formula & space group & system & functional & remark & substitutional energy [eV] \\
\hline
full-Heusler SnNi$_{2}$Hf & Fm$\bar{3}$m & substitutional Nb on the Hf site, 1 of 8 replaced & r2SCAN+SOC & - & 1.03 \\
Cr$_{3}$Si & Pm$\bar{3}$n & substitutional Nb on the Si site, 1 of 8 replaced & PET-OMat-S (machine-learned potential) & - & 2.83 \\
Ga$_{3}$Co$_{4}$Fe & P4/mmm & substitutional Os on the Fe site, 1 of 4 replaced & MS-B86bl & doubtful: it includes the strain energy of another functional's geometry & 1.36 \\
Zr3TiN & R-3m & C substituting for N, 1 in 7 & LDA & doubtful: it includes the strain energy of another functional's geometry & 3.30 \\
CoSi$_{4}$ & I4/mmm & substitutional Pd on the Co site, 1 of 5 replaced & N12 & - & 1.93 \\
In$_{8}$RhLa$_{2}$ & Cmmm & substitutional Hg on the In site (site 1 of 3), 1 of 24 replaced & r²SCAN & - & 0.17 \\
ZnPt$_{3}$Sr$_{2}$Ge$_{4}$ & C222 & substitutional Sn on the Ge site (site 3 of 3), 1 of 12 replaced & r²SCAN & - & -0.17 \\
zinc-blende InSb & - & substitutional Bi on the Sb site, 1 of 16 replaced & PET-OMAD-S (machine-learned potential) & - & 0.28 \\
TaNb3As2P2 & C2 & S substituting for As (site 2 of 2), 1 in 8 & PBEsol & - & -0.91 \\
ZnGeO$_{3}$ ilmenite & - & substitutional Pd on the Zn site, 1 of 8 replaced & PBEsol & - & 3.63 \\
Hg$_{2}$CdSTe$_{2}$ & Imm2 & substitutional Sb on the Hg site (next to 4 Te), 1 of 10 replaced & PET-OMat-S (machine-learned potential) & - & 0.92 \\
CoAl2S4 & I41/amd & Ge substituting for Al, 1 in 8 & PBEsol & not the ground state & 1.90 \\